| formula | system | method | remark | result |
|---|---|---|---|---|
| amorphous form of InGaZnO<sub>4</sub> | O atom (bonded to 1 Ga and 3 Zn; 2.66 Å from the defect) at an O vacancy (charge 0; the missing O was bonded to 2 In and 2 Zn; nearest metals In at 1.4 Å, Zn at 1.8 Å, In at 2.4 Å, Zn at 2.8 Å and In at 3.8 Å) | LAK on r²SCAN geometries | such values missed their lab check; a learned potential made the glass | C_Q(¹⁷O) -2.66 MHz |
| a free-standing (100) film of 6 cation layers cut from polar orthorhombic (Pca21) HfO2 | polar axis c, 1×2 cell, bare, doped with 1 La for Hf and 1 interstitial H per 51 Å² cell, dopants in the second cation layer | r²SCAN on r²SCAN+rVV10 geometries | not checked against measurements; includes a lasting rearrangement of the host; includes a move of the H to the surface | E<sub>sol</sub> vs. La<sub>2</sub>O<sub>3</sub> (hexagonal, consumed), H<sub>2</sub>O (consumed) and HfO<sub>2</sub> (monoclinic, released) 0.335 eV per La; doping-induced change in the vacuum level difference (dopant-side surface minus opposite surface) -0.86 eV |